First-principles data

Q: What does ωB97X-D3(BJ) give for the gas-phase ligand exchange ScBr3 + Al(N(CH3)2)3 → Sc(N(CH3)2)Br2 + Al(N(CH3)2)2Br?
A: The interatomic distance R(Sc-N) of the newly created bond in the first product is 1.93 Å, the MBO(Sc–N) for the new bond in the first product is 1.09, the Hirshfeld charge of Sc in the first product is 0.62 e, the Al-Br bond length in the second product (bond formed by the reaction) is 2.26 Å, the MBO of the newly formed Al–Br bond in product 2 is 1.12 and the Hirshfeld charge on Al in the second product is 0.54 e.

Task: estimate the ωB97X-D3(BJ) result for the product complex of the gas-phase silylation Sc(Me-amd)3 + SiH4 → Sc(Me-amd)2(SiH3) + HMe-amd (singlet; HMe-amd: N,N'-dimethylacetamidine, Me-amd: N,N'-dimethylacetamidinate).
Answer: Sc–N distance (bond broken in the reaction) 2.26 Å, Mayer bond order for the scandium–nitrogen bond that undergoes cleavage in the reaction 0.34, H–Si distance (bond broken in the reaction) 2.78 Å, Mayer bond order for the hydrogen–silicon bond that undergoes cleavage in the reaction 0.02, d(Sc–Si) for the bond formed by the reaction 2.78 Å and Sc–Si Mayer BO (bond made in the reaction) 0.75